Computed values

With PBE+D3(BJ), we obtain for hexagonal WAsI [P6̄m2, No. 187] (P = 2 GPa) a dilatation ΔV/V of -2.320 %.